When HfZrSnS6 (space group Cm, monoclinic) is calculated with rVV10, the volume is 23.4 Å³/atom.

We ran WC on NaLiSrSe2 (space group P3m1, trigonal) and found that its volume is 25.5 Å³/atom.